{"compound": "a-InGaZnO4 obtained at a quenching rate of 270 K ps⁻¹", "system": "In atom (bonded to 5 O; 4.00 Å from the defect) at interstitial H (charge -1; as H on metal; nearest metals In at 1.8 Å, Zn at 2.0 Å, Zn at 2.5 Å, Ga at 3.2 Å and Zn at 3.2 Å)", "method": "r²SCAN", "remark": "not checked against measurements; a learned potential made the glass; usually not the lowest form at this charge; includes a lasting rearrangement of the glass; without the cell's charged background, about 0.2 eV higher per unit of positive charge; with the core hole its sign may differ", "initial-state In 1s core-level binding energy shift relative to the In average in the defect-free film [eV]": -0.40, "initial-state ΔBE(In 1s) vs. the same atom without the defect [eV]": -0.09}